Crystal	Space group	System	Theory	Ionization potential (IP) [eV]
Al2GaP3(110)	C2221	slab thickness = 15.5 Å	DFT-r2SCAN	5.78
Ti2GeO6	P42/mnm	(001) surface, 8.8 Å film	TASK	6.69